Computed values

[r2SCAN meta-GGA] CdGeO3 ilmenite in R-3, #148, (0001) surface plane: ionization potential = 5.8 eV
[the RPA on the volume (on r2SCAN's orbitals)] Cu3Ag3P2S8 in P1, #1: volume in the random-phase approximation = 19.26 Å3/atom